- RbLa2Ti2NbO10 (space group P4mm): r²SCAN net moment 0.00 μB per atom
- Ga<sub>5</sub>Zr<sub>4</sub> (space group I4/mmm, tetragonal): r²SCAN net moment 0.00 μB per atom
- AlV2O6 (space group P21): r2SCAN+U (remark: the magnetic order is undecided) net moment 0.11 μB per atom
- Cd<sub>15</sub>Na<sub>2</sub>Sr<sub>2</sub> (space group R-3m, rhombohedral): r²SCAN net moment 0.00 μB per atom
- BaCdSe<sub>2</sub> (space group Pnma, orthorhombic): r2SCAN+rVV10 net moment 0.00 μB per atom
- RhScTe (space group F-43m, cubic): HSE06 net moment 0.00 μB per atom
- Ga<sub>2</sub>MnTi (space group P4/mmm, tetragonal): r²SCAN net moment 0.76 μB per atom
- Ag<sub>4</sub>CdSr (space group Cmmm, orthorhombic): r²SCAN net moment 0.00 μB per atom
- B<sub>2</sub>MnZr<sub>2</sub> (space group P4/mbm, tetragonal): r²SCAN net moment 0.00 μB per atom
- InAl7As8 (space group F-43m): r²SCAN net moment 0.00 μB per atom
- S<sub>2</sub>Ta (space group P6<sub>3</sub>/mmc, hexagonal): r²SCAN (remark: the magnetic order is undecided) net moment 0.24 μB per atom
- GeSi<sub>2</sub>Ta<sub>5</sub> (space group I4/mcm, tetragonal): r²SCAN net moment 0.00 μB per atom
- GeIn<sub>2</sub>MgN<sub>4</sub> (space group I-42m, tetragonal): r2SCAN+rVV10 net moment 0.00 μB per atom
- RuIr2 (space group Immm): r²SCAN net moment 0.00 μB per atom
- IO<sub>7</sub>Sb<sub>5</sub> (space group Pnn2, orthorhombic): HSE06 net moment 0.00 μB per atom
- NiScSi (space group Pnma, orthorhombic): r²SCAN net moment 0.00 μB per atom
- Ag<sub>6</sub>O<sub>8</sub>Te (space group P-1, triclinic): r2SCAN+rVV10 net moment 0.00 μB per atom
- HfPa<sub>5</sub> (space group C2/m, monoclinic): r²SCAN net moment 0.00 μB per atom
- BaBi<sub>2</sub>Cs (space group Pmmm, orthorhombic): r²SCAN net moment 0.00 μB per atom
- KLi<sub>3</sub>O<sub>4</sub>Pb (space group P-1, triclinic): r²SCAN net moment 0.00 μB per atom
- Ca<sub>4</sub>O<sub>19</sub>Ru<sub>6</sub> (space group I23, cubic): r²SCAN net moment 0.00 μB per atom
- Cu<sub>5</sub>Ge<sub>4</sub>Na<sub>2</sub>O<sub>14</sub> (space group P-1, triclinic): r2SCAN+U net moment 0.00 μB per atom
- Hf2CN (space group R-3m): optB86b-vdW net moment 0.00 μB per atom
- InSc<sub>2</sub>Se (space group P6<sub>3</sub>/mmc, hexagonal): r²SCAN net moment 0.00 μB per atom